DFT results

Ag<sub>3</sub>CuSb<sub>4</sub>S<sub>8</sub> in Pm / HSE06 hybrid DFT / energy of mixing from CuSbS2 and AgSbS2 in the Pnma structure 3.797 meV/atom